Within HSE06+SOC, AlN/In0.1875Al0.5Ga0.3125N grown on GaN(0001) (remark: this method failed a lab check: barrier for holes) is found to have a ΔE_v (AlN relative to In0.1875Al0.5Ga0.3125N) of -0.383 eV.